compound  space group  case  functional  C vibrational energy ħω (lowest of three modes, frozen host lattice) [meV]  C vibrational energy ħω (middle of three modes, frozen host lattice) [meV]  highest of the three localised-mode energies of carbon (frozen host) [meV]
tetragonal Ta4N3  I4/mmm, tetragonal  interstitial carbon, lowest-energy site, C coordinated by 6 Ta  r2SCAN  71  71  91